Calculated properties

We ran RPBE on an isolated Rh adatom on Os(0001) (remark: the same calculation in r2SCAN+rVV10 missed its lab check on barriers) and found that its activation energy for adatom hopping along the easiest direction is 0.448 eV.